First-principles data

formula  symmetry  case  method  result
NaSbO2  C2/c  -  hybrid DFT (HSE06)  p-type Fermi surface complexity factor calculated with the HSE06 hybrid functional 2.2; m$_h$* in the lightest direction (HSE06) 0.62 m₀; HSE06 hole effective mass along the heaviest direction 2.45 m₀; smallest HSE06 direct gap between the top two valence bands near the band edge 0.81 eV; assured hole complexity factor calculated with the HSE06 hybrid functional 2.2; assured hole density-of-states effective mass (HSE06) 2.03 m₀
Al$_6$As$_4$O$_{15}$  P$\bar{1}$, No. 2  -  HSEsol  calculated E$_g$^dir 5.50 eV; volumetric mass density 3.68 g/cc; energy relative to the most stable decomposition products 38 meV atom⁻¹
GaAl6  Pbcm  -  DFT (r2SCAN)  average interband ε$_2$ from 800 to 2500 nm 153.0; mean absorption cross section per unit volume of a small sphere in water at wavelengths from 700 to 1350 nm 0.8 μm² per μm³; mean absorption cross section per unit volume of a small sphere in water at wavelengths from 400 to 700 nm 2.8 μm² per μm³
ordered Rb$_{0.75}$Li$_{0.25}$Br  P4/nmm, No. 129  -  hybrid DFT (HSE06)  calculated electronic band gap 4.82 eV
Ge4O7F  Imm2  -  r2SCAN, for the best-conducting or the mean polarisation  interband onset energy (interband ε₂ = 1, best-conducting or average polarisation) 0.72 eV; E$_{pl}$ of the lowest plasmon mode (best-conducting or average polarization) 1.81 eV
AlGa$_3$Li$_2$As$_2$Te$_4$  P$\bar{4}$m2, No. 115  -  r2SCAN+rVV10  rigidity modulus 20 GPa; modulus of elasticity in tension 51 GPa
SnS  P4/nmm, No. 129  -  HSE06 with spin-orbit coupling  E$_g$,dir − E$_g$ (HSE06+SOC) 0.15 eV; E$_g$(HSE06) − E$_g$(HSE06+SOC) 0.03 eV
Tc$_4$ZrSc  P6$_3$mc, No. 186  -  DFT (r2SCAN)  volumetric mass density 8.66 g/cc; energy relative to the most stable decomposition products -3 meV atom⁻¹; cohesive energy E$_c$ 6.14 eV/atom; DOS at the Fermi level 0.97 per eV per atom
Ti$_3$C$_2$N  Immm, No. 71  -  DFT (r2SCAN)  atomic volume 9.9 Å3/atom
Al$_2$C$_3$N$_6$  R$\bar{3}$c, No. 167  -  DFT (r2SCAN)  proportion of the positive part of the thermal expansion coefficient α at 300 K cancelled by phonons with Grüneisen parameter γ < 0, from the r2SCAN functional 15 %; mean linear thermal expansion coefficient at 300 K within the full quasi-harmonic approximation (r2SCAN) 5.6 ×10⁻⁶ K⁻¹
GeSbTe  Pnna, No. 52  temperature: 600, bands: hse06, carriers: electrons, doping: 19  perturbation theory (r2SCAN)  clamped-ion permittivity ε$_∞$ used for AMSET transport calculations 12.8
Sn$_2$HgMgAs$_4$  I$\bar{4}$, No. 82  -  hybrid DFT (HSE06)  calculated electronic band gap 0.46 eV
Tc$_4$Mo$_3$Ge  Im$\bar{3}$m, No. 229  -  DFT (PBEsol)  atomic volume 14.5 Å3/atom
CsPrCdS3  Cmcm  -  DFT (r2SCAN)  formation energy per atom -1.67 eV/atom
Ir$_7$SnCuBi$_4$Se$_{11}$  R3, No. 146  temperature: 300  Boltzmann equation in r2SCAN+rVV10  direction-averaged lattice contribution to the thermal conductivity at 300 K from Boltzmann transport theory at the r2SCAN level 0.75 W/(m·K); lattice contribution to the thermal conductivity along the least conducting axis at 300 K, calculated by solving the BTE with the r²SCAN functional 0.74 W/(m·K); anisotropy factor κ$_{lat}$(max)/κ$_{lat}$(min) at T = 300 K from the BTE with the r2SCAN meta-GGA 1.03; mean relative spectral width of the phonon modes at 300 K from Boltzmann transport theory at the r²SCAN level 4.87 %; relative coherence contribution to the lattice thermal conductivity at 300 K (BTE, r2SCAN) 26.05 %
PdLu$_2$Si$_3$  Pmma, No. 51  -  DFT (r2SCAN)  incompressibility 114 GPa